Formula  Symmetry  Functional  Volume per atom [Å³ per atom]
ZrW$_{3}$Fe$_{8}$  P3m1, trigonal  DFT-r2SCAN  13.4